Computed values

Compound, Space group, Method, Remark, E_f [eV atom⁻¹]
KAuTeSe2, C2/c, PBEsol+D3, -, -0.4
Ti2FePtCo2Al2, P-4m2, LDA, doubtful: it includes the strain energy of another functional's geometry, -0.7
β-Y2Si2O7, C2/m, MS1, -, -3.4
Zr8In4Zn3Ga, I4/mmm, vdW-DF2, doubtful: it includes the strain energy of another functional's geometry, -0.2
TaCu3, Fm-3m, RPA@r2SCAN, -, 0.1
Pb4SSe2Te, Cccm, LDA, -, -0.5
Sn2Pb3STe4, C2/m, r²SCAN, -, -0.4
BeTl2PbTe4, Fmm2, r²SCAN, -, -0.3